When an S atom (in CH3O3S; bonded to 3 O and C) of the adsorbed product of the step OH* + MeSO3H → O3SMe* + H2O on hydroxylated hexagonal La2O3(0001), with 10.0 OH per nm² (coverage 0.83 per nm²) is calculated with r2SCAN ΔSCF on r2SCAN+rVV10 geometries (remark: its lab check passed, but had no case like this; one of several forms of this termination; the surface is metastable, as it has a lower form; the product may have lower forms; a little less sure, as it converged slowly), the S 2p3/2 core ionization energy (relative to the vacuum level of the surface with no adsorbate, calibrated using one experimental peak) is 172.56 eV. We ran RPBE ΔSCF on r2SCAN+rVV10 geometries on an S atom (bonded to 2 H, and to Ni of the surface) of intact adsorbed H2S on bare, unpassivated (110) NiAl (areal coverage of 1.08 per square nanometer) (remark: its lab check passed, but had no case like this) and found that its binding energy Eb of the sulfur 2p3/2 level with respect to the Fermi energy after calibration to one experimental line is 163.95 eV. When bare zinc-blende ZnS(110) is calculated with r2SCAN ΔSCF on r2SCAN+rVV10 geometries (remark: its lab check passed, but had no case like this), the S 2p3/2 core ionization energy at an interior site around 4 Å deep (from the vacuum level, calibrated to one experimental peak) is 167.08 eV. When an S atom (bonded to H and C, and to Co of the surface) of intact adsorbed BuSH on uncovered (111) face of CoSi2 with a terminal silicon–cobalt–silicon trilayer (areal coverage of 0.91 per square nanometer) is calculated with RPBE ΔSCF on r2SCAN+rVV10 geometries (remark: its lab check passed, but had no case like this), the binding energy Eb of the sulfur 2p3/2 level with respect to the Fermi energy after calibration to one experimental line is 163.53 eV. We ran HSE06 ΔSCF on r2SCAN+rVV10 geometries on an S atom (in C7H12HfNS; bonded to H and Hf; accepting an H bond from O, donating an H bond to O) of the adsorbed product of the step O-Hf(C5H5)(NMe2)2* + H2S → O-Hf(C5H5)(NMe2)(SH)* + HNMe2 (earlier: HfCp(NMe2)3 binds at O-H and loses NMe2 as HNMe2) on hydroxylated α-cristobalite SiO2(101) (single silanols, 4.9 OH/nm²) (areal coverage of 0.61 per square nanometer) (remark: its lab check passed, but had no case like this; the product may have lower forms) and found that its S 2p3/2 core ionization energy (relative to the vacuum level of the surface with no adsorbate, calibrated using one experimental peak) is 167.90 eV. We ran RPBE ΔSCF on r2SCAN+rVV10 geometries on an S atom (in C4H9S; bonded to C, and to 3 Mo of the surface) of reacted BuSH (split into C4H9S (on Mo) and H (on Mo)) on Mo(110), with half a layer of O in threefold hollows (2×1) (coverage 0.89 per nm²) (remark: its lab check passed, but had no case like this; other products may be lower) and found that its binding energy Eb of the sulfur 2p3/2 level with respect to the Fermi energy after calibration to one experimental line is 162.34 eV. We ran PBEsol ΔSCF on r2SCAN+rVV10 geometries on an S atom (bonded to H and C, and to Ti of the surface) of intact adsorbed MeSH on bare, unpassivated (100) TiN (areal coverage of 0.86 per square nanometer) (remark: its lab check passed, but had no case like this) and found that its binding energy Eb of the sulfur 2p3/2 level with respect to the Fermi energy after calibration to one experimental line is 164.32 eV. We ran r2SCAN ΔSCF on r2SCAN+rVV10 geometries on an S atom (bonded to H and C, and to 2 Ru of the surface) of intact adsorbed MeSH on bare Ru(0001) surface (areal coverage of 0.99 per square nanometer) (remark: its lab check passed, but had no case like this; at best metastable, as a reacted form is lower) and found that its binding energy Eb of the sulfur 2p3/2 level with respect to the Fermi energy after calibration to one experimental line is 164.16 eV.